Within PET-MAD-S 1.6 (machine-learned potential), orthorhombic WMoO6 in Cmm2 (remark: doubtful: the cell and its end members may not have kept one structure) is found to have an energy relative to the composition-weighted average of WO3 and MoO3 in their P-421m forms of 6.266 meV per atom.
Within HSE06, monoclinic W3MoO12 in Cm (remark: doubtful: the cell and its end members may not have kept one structure) is found to have an energy relative to the composition-weighted average of WO3 and MoO3 in their P-421m forms of 1.944 meV per atom.